{"formula": "Na2BeSiO4", "sg": "I-4, no. 82", "xc": "r²SCAN", "heat of formation [eV per atom]": -2.67}
{"formula": "InTeI", "sg": "Pmmn", "xc": "HSE", "computed band gap [eV]": 0.66}
{"formula": "InHfNbN4", "sg": "Ima2, no. 46", "xc": "r²SCAN", "optical dielectric constant": 8.53, "frequency of the lowest-lying optic mode at the zone centre [1/cm]": 49, "highest zone-centre vibrational frequency including the LO shift [1/cm]": 791, "average polar-mode frequency ⟨ω⟩ [1/cm]": 179}
{"formula": "CaSnP2Se6", "sg": "Pc, no. 7", "xc": "HSE", "computed band gap [eV]": 2.29}